Calculated properties

DFT-r2SCAN run on SrCaSn in Pnma finished: ρ = 3.90 g/cc, decomposition energy ΔEd (compound minus competing phases) = -36 meV/atom, E_coh per atom = 3.18 eV atom⁻¹